Formula & Symmetry & System & Method & Index of refraction at λ = 589 nm with spin–orbit interaction (if hν is below the direct bandgap) & Birefringence Δn at 589 nm for a photon energy below the direct gap with spin-orbit coupling included \\
\hline
Ca2P2Se6 & P21/c & gap: HSE06, wavelength: 589, thickness: 500 & r2SCAN with spin-orbit coupling, by independent particles and with the shift to HSE06's gap, at 589 nm & 2.67 & 0.093 \\
Ca₄AsCl₅ & P-3m1 & gap: HSE06, wavelength: 589, thickness: 500 & r2SCAN with spin-orbit coupling, by independent particles and with the shift to HSE06's gap, at 589 nm & 1.97 & 0.015 \\